Computed values

Formula  Space group  Method  Result
CmB3O6  C2/c  DFT (r2SCAN)  energy of formation -2.9 eV/atom
Ba2SrMg2In2  R-3m  DFT (r2SCAN)  unscreened plasma energy of free electrons 1.24 eV; least unscreened plasma energy over polarisations 1.11 eV; lowest plasmon 9.70 eV; plasmonic quality −ε1/ε2 at 633 nm 0.32; sunlight absorbed by an opaque piece 43 %; daylight through a 10 nm film 28 %